Simulation summary

Calculations on CsCl-type ruthenium monosilicide with LDA yield a DOS within ~0.4 eV of E$_{F}$ of 0.150 states/eV per atom.
With HSE06, we obtain for a (001)-oriented surface of V$_{11}$Pt in Immm (18.7 Å film) a workfunction of 4.85 eV.
Calculations on P$_{\mathrm{O}}$ (site 1 of 3) in Sr$_{2}$ZnO$_{3}$ in Pnma (1 in 24) with PBEsol yield a total magnetic moment per cell of 1 Bohr magnetons and a maximum site-projected spin moment of 0.331 Bohr magnetons.
With r2SCAN, we obtain for Ca substituting for Y in YGa3 in Pm-3m (1 in 8) a lattice parameter a of 4.249 Å, an average of the 12 shortest interatomic distances from the doping site of 2.998 Å and a ΔV/V (per-atom volumes) of 0.218 %.
With HSE06, we obtain for Na$_{3}$Ba$_{3}$SbBi$_{2}$ in P31m a calculated largest energy gap near the Fermi level of 1.112 eV and a calculated electronic gap between occupied and empty levels of 1.112 eV.
With PBEsol, we obtain for a (110)-oriented surface of La$_{5}$YAg$_{4}$ in P4/mmm (5.3 Å film) a calculated bandgap energy of 0.00 eV.
Calculations on the (110) surface of HfPdAgIn in F-43m (11.6 Å film) with PBEsol yield a calculated bandgap energy of 0.00 eV.
With PBEsol, we obtain for SrSn$_{2}$Ge$_{2}$ in P-3m1 (remark: without LO-TO splitting) a highest phonon wavenumber at q = 0 (without LO–TO splitting) of 174 cm-1.
Calculations on a (100)-oriented surface of Fr$_{2}$HgF$_{2}$Cl$_{2}$ in I4/mmm (7.4 Å film) with HSE06 yield a surface formation energy of 0.17 J m⁻².
With HSE06, we obtain for Ca$_{2}$PdZn$_{7}$ in C222 (remark: doubtful) a DOS within ~0.4 eV of E$_{F}$ of 0.328 states/eV per atom.
Calculations on Fe$_{5}$Co$_{3}$B$_{8}$ in Cm with BEEF-vdW yield a DOS within ~0.4 eV of E$_{F}$ of 0.724 states/eV per atom, a spin polarisation near the Fermi level of -56.96 % and a maximum site-projected spin moment of 1.148 Bohr magnetons.
With SevenNet-l3i5 (machine-learned potential), we obtain for Fe$_{\mathrm{Ni}}^{0}$ (next to 4 Fe, 4 Ni and 4 Pt) in Fe$_{3}$Pt$_{2}$Ni$_{3}$ in Pmmm (32-atom cell, from the pure elements) a formation energy of -0.26 eV.
With HSE06@PBE, we obtain for a sheet of W$_{2}$SnS$_{4}$Se$_{2}$ in Cm (2 layers) (remark: doubtful) an E$_{vac}$ − E$_{CBM}$ of 4.78 eV.
Calculations on the (110) surface of TaRh4Al5 in P4/mmm (6.2 Å film) with optB88-vdW yield a workfunction of 4.84 eV.
Calculations on a (10-10)-oriented surface of Hf$_{2}$AlC MAX phase in P6$_{3}$/mmc (5.6 Å film) with r2SCAN yield a DOS within ~0.2 eV of E$_{F}$ of 0.725 states/eV per atom.
With r2SCAN, we obtain for Ga substituting for Mg (site 2 of 2) in Mg2SnSiAs4 in I-4 (1 in 10) an energy of substitution of 1.79 eV.
Calculations on a sheet of Ta$_{3}$Te$_{2}$ in I4/mmm (1 layer) with r2SCAN+rVV10 (remark: doubtful) yield a workfunction of 3.75 eV.
Calculations on a (110)-oriented surface of CuAsO$_{4}$ in I4$_{1}$md (9.0 Å film) with TM (remark: doubtful: it includes the strain energy of another functional's geometry) yield a surface formation energy of 0.59 J m⁻².
Calculations on Sc$_{4}$Ru$_{2}$GaSn in R-3m with r2SCAN yield a DOS within ~0.4 eV of E$_{F}$ of 0.474 states/eV per atom.
Calculations on Ti$_{6}$CoCu$_{5}$ in Cmm2 with optPBE-vdW yield a DOS within ~0.4 eV of E$_{F}$ of 0.754 states/eV per atom.
Calculations on wurtzite InAs in P63mc with GFN1-xTB (tight binding) yield an incompressibility of 53 GPa. In the lab, InAs (F-43m) shows a bulk modulus of 61 GPa.
Calculations on a (100)-oriented surface of Ta$_{2}$Ru$_{5}$As in Pbam (13.5 Å film) with r2SCAN+D3(BJ)-ATM yield a DOS within ~0.2 eV of E$_{F}$ of 0.558 states/eV per atom.
Calculations on Te substituting for Se (5-fold site) in IrIn6Se2S in P1 (1 in 6) with PBEsol yield a lattice parameter a of 6.530 Å, a b-axis length of 6.721 Å, a unit-cell parameter c of 7.649 Å, an average of the 5 shortest interatomic distances from the doping site of 3.056 Å and a ΔV/V (per-atom volumes) of 0.803 %.
Calculations on Re$_{\mathrm{Mo}}$ in D019 MoCo$_{3}$ in P6$_{3}$/mmc (16.7% Re) with PBEsol yield a lattice parameter a of 5.035 Å, a unit-cell parameter c of 4.028 Å, an average of the 12 shortest interatomic distances from the doping site of 2.501 Å and a ΔV/V (per-atom volumes) of -0.229 %.